First-principles data

When CoNi4Si10 (space group R-3m) is calculated with PET-OMat-S (machine-learned potential), the formation energy per atom is -0.39 eV atom⁻¹.
We ran PET-OMat-S (machine-learned potential) on hexagonal TaTiCo6 (space group P-6m2) and found that its formation energy per atom is -0.25 eV atom⁻¹.
When HfZrGe2O8 (space group I-4m2) is calculated with r²SCAN (remark: doubtful: it includes the strain energy of another functional's geometry), the formation energy per atom is -2.85 eV atom⁻¹.
We ran PET-MAD-S 1.6+D3(BJ) (machine-learned potential) on trigonal Ga2AlSb3 (space group P3m1) and found that its formation energy per atom is -0.22 eV atom⁻¹.
When YEr3V4O16 (space group C222) is calculated with PBE+U, the formation energy per atom is -3.21 eV atom⁻¹.
When orthorhombic ZnSn (space group Pbca) is calculated with GGA-PBEsol, the formation energy per atom is 0.12 eV atom⁻¹.
When EuPtGa (space group Pnma) is calculated with PBE+U, the formation energy per atom is -0.85 eV atom⁻¹.
We ran MACE-MPA-0 (machine-learned potential) on rhombohedral MgBe4Au3 (space group R3) and found that its formation energy per atom is -0.10 eV atom⁻¹.